Simulation summary

Crystal; System; Method; Remark; Result
H adatom on Ru(0001) precovered with 13.8 H atoms per nm²; 1.02 nm² cell; rev-vdW-DF2; -; shortest H-Ru distance (adsorbate H, surface Ru) 1.88 Å
H2 adsorbed on bare RuAl(110); coverage 1.00 per nm², intact; RPBE; partly dissociated, with a bond stretched by over 18%; shortest adsorbate–surface H–Ru distance 1.72 Å
SiH4 adsorbed on bare RuO2(110); coverage 0.85 per nm², intact; RPBE; "the slab's magnetism is unchecked; at best metastable, as a reacted form is lower in r2SCAN+rVV10"; shortest adsorbate–surface H–Ru distance 1.75 Å